First-principles data

Q: What does PBE give for Al2YScO6 (P3m1)?
A: The electron effective mass is 0.43 electron masses.

Q: What does PBEsol give for Hf4CoIr3Sb4 (P-43m) (-3% [111] uniaxial strain)?
A: The electron effective mass is 1.85 electron masses.

Task: estimate the LDA result for Ta3VO10 (Pm) (in the Ta3NbO10 lattice).
Answer: electron effective mass 1.99 electron masses

Q: What does LAK give for Si2C3 (I-4m2) (+2.4% [001] uniaxial strain)?
A: The electron effective mass is 0.39 electron masses.